Simulation summary

LDA predicts that LiTiRhPb (F-43m) has an electron effective mass of 0.98 electron masses.